Calculated properties

Q: What does optB86b-vdW+U+SOC give for a two-dimensional crystal of ordered UO2Br0.5Cl0.5 (remark: doubtful: it includes the strain energy of another functional's geometry)?
A: The mixing energy relative to isostructural UO2Br and UO2Cl sheets is -0.375 meV atom⁻¹.